Calculated properties

r2SCAN run on Zn-site-doped InGaZnO4 (R3m, Sn/(Sn + Zn) = 4 at.%, N_Sn = 4.9×10²⁰ cm⁻³), crystal with Ga and Zn in separate layers, periodic array of neutral dopants, at the undoped r2SCAN lattice, no spin-orbit coupling (remark: not checked against measurements) finished: E_F − E_C (rigid-band approximation, undoped host at the same electron concentration) = 1.135 eV, g(E_F) of the undoped host in the rigid-band model at equal electron concentration = 1.7e+21 per eV per cm³
LAK on r²SCAN geometries run on InN (P63mc) with Te on 6.25% of the N sites (2.0×10²¹ cm⁻³), periodic array of neutral dopants, at the undoped r2SCAN lattice, no spin-orbit coupling (remark: not checked against measurements) finished: E_F − E_C = 1.917 eV